DFT results

Calculations on the reaction [C7H5O2]* + Ru(tmm)(CO)3 → [C7H5O2]Ru(tmm)(CO)2* + CO (Ru(tmm)(CO)3 = tricarbonyl(trimethylenemethane)ruthenium) at a full inhibitor layer of benzoic acid (bound by PhCOOH + OH* → C7H5O2* + H2O; 0.7 per nm²) on methylated a-SiO2 slab modeling SiOCH, bearing 2.8 Si-CH3 groups and 1.4 OH groups per nm² (supercell area 1.45 nm², p_gas = 10 Pa) with transition-state theory on HSE06-D3(BJ)//r²SCAN+rVV10 (remark: not checked against measurements; an unconfirmed saddle; one patch of a glass that a learned potential made; the slab may have a lower form; with estimated vibrations) yield a log10(k/s⁻¹) from the adsorbed state at 250 °C of -5.5.